Simulation summary

LaCrGa3 [Pm-3m] by SCAN -> net magnetic moment μ 0.21 Bohr magnetons per atom
Be2Sc3O2N3 [Cmc21] by DFT (r2SCAN) -> shear modulus μ 133 GPa, Young's modulus (Y) 327 GPa
Ni2SnO5 [C2/c] by r2SCAN+U+rVV10 -> maximum local magnetic moment 1.16 Bohr magnetons, net magnetization 0.28 T, absolute spin polarisation at the Fermi level 100 %, energy of the lowest non-ferromagnetic order relative to the ferromagnetic state 20 meV per magnetic atom
CsK2LiGe2Si2 [Cmcm] by DFT (r2SCAN) -> ΔH_f -0.25 eV atom⁻¹